DFT results

Q: What does r²SCAN+rVV10 give for C₁₆H₂₄N₂NiO₁₀S₂ [P-1, #2]?
A: The nitrogen 2p occupation number per atom is 2.2, the occupied N 2p band center relative to the valence band maximum is -6.73 eV, the hydrogen 1s occupation number per atom is 0.6, the occupied H 1s band center relative to the valence band maximum is -6.38 eV, the nickel 3d occupation number per atom is 8.2 and the occupied Ni 3d band center relative to the valence band maximum is -1.17 eV.

Task: estimate the DFT-r2SCAN result for Al₂FeSSe₃ [P1, #1].
Answer: slope of E_g versus pressure -12.4 meV/GPa, computed band gap volume deformation potential 0.54 eV, computed direct-gap volume deformation potential a_V 0.35 eV, d ln M/d ln V 0.06 and bulk modulus B 43.2 GPa

Task: estimate the r²SCAN+rVV10 result for SrBiBS4 [C2/m].
Answer: average volume per atom 23.0 Å³ per atom

Task: estimate the r²SCAN+rVV10 result for BaGeMgS₄ [P2₁/m, #11].
Answer: Mg quadrupolar coupling constant C_Q (absolute value) 5.19 MHz, highest-frequency Mg NQR line 1.42 MHz, principal component of the electric field gradient at the germanium site -3.95 ×10²¹ V/m², Ge quadrupolar asymmetry parameter η_Q 0.91, Ge quadrupolar coupling constant C_Q (absolute value) 18.7 MHz and highest-frequency Ge NQR line 2.90 MHz

Q: What does DFT-r2SCAN give for BF₄In [Pnma, #62]?
A: The electron effective mass m_e* along the b direction is 0.67 m_0, the electron effective mass along c is 0.73 m_0 and the conduction-band effective mass along a is 1.0 m_0.

Q: What does DFT-r2SCAN give for Pd6CuZn5 [Cmmm]?
A: The principal component of the electric field gradient at the copper site is -1.08 ×10²¹ V/m², the Cu quadrupolar asymmetry parameter η_Q is 0.16, the Cu quadrupolar coupling constant C_Q (absolute value) is 5.72 MHz and the highest-frequency Cu NQR line is 2.87 MHz.

Q: What does DFT-r2SCAN give for cubic ye'elimite (Ca4Al6O12(SO4)) [I-43m]?
A: The aluminum 3p occupation number per atom is 0.7, the occupied Al 3p band center relative to the valence band maximum is -2.89 eV, the sulfur 3p occupation number per atom is 1.2, the occupied S 3p band center relative to the valence band maximum is -6.02 eV, the oxygen 2p occupation number per atom is 5.2 and the occupied O 2p band center relative to the valence band maximum is -2.07 eV.

Q: What does DFT-r2SCAN give for Pd8As2Te [C2/m]?
A: The second-order elastic constant C11 is 149 GPa, the second-order elastic constant C12 is 123 GPa, the second-order elastic constant C13 is 109 GPa, the second-order elastic constant C22 is 187 GPa, the second-order elastic constant C23 is 131 GPa and the second-order elastic constant C33 is 197 GPa.

Q: What does DFT-r2SCAN give for CoMoNi₂ [Cmcm, #63]?
A: The molybdenum 4d occupation number per atom is 5.4, the mean energy of the filled molybdenum 4d states measured from the Fermi level is -3.46 eV, the cobalt 3d occupation number per atom is 7.8, the mean energy of the filled cobalt 3d states measured from the Fermi level is -2.72 eV, the nickel 3d occupation number per atom is 8.8 and the mean energy of the filled nickel 3d states measured from the Fermi level is -2.50 eV.

Task: estimate the r²SCAN+rVV10 result for AgIn₃K₂Se₆ [C2/c, #15].
Answer: mean net atomic charge of K from Bader analysis 0.83 e, mean net atomic charge of Ag from Bader analysis 0.29 e, mean net atomic charge of In from Bader analysis 1.14 e and mean net atomic charge of Se from Bader analysis -0.89 e

Task: estimate the DFT-r2SCAN result for La₂Sn [Pnma, #62].
Answer: lanthanum 5d occupation number per atom 2.2, mean energy of the filled lanthanum 5d states measured from the Fermi level -1.36 eV, lanthanum 4f occupation number per atom 0.1, mean energy of the filled lanthanum 4f states measured from the Fermi level -1.00 eV, tin 5s occupation number per atom 1.3 and mean energy of the filled tin 5s states measured from the Fermi level -7.01 eV

Q: What does DFT-r2SCAN give for Cr₂PaS₆Tl₃ [C2/m, #12]?
A: The mean atoms-in-molecules (AIM) basin volume for Tl is 31.3 Å3, the mean atoms-in-molecules (AIM) basin volume for Cr is 9.9 Å3, the mean atoms-in-molecules (AIM) basin volume for Pa is 18.4 Å3 and the mean atoms-in-molecules (AIM) basin volume for S is 25.0 Å3.